First-principles data

Calculations on the Zn<sub>5</sub>S<sub>3</sub>Se<sub>2</sub> (11-20) surface [R3m, rhombohedral] (film 7.7 angstroms in thickness) with DFT-PBEsol yield a calculated lowest direct band-gap energy E<sub>dir</sub> of 2.380 eV.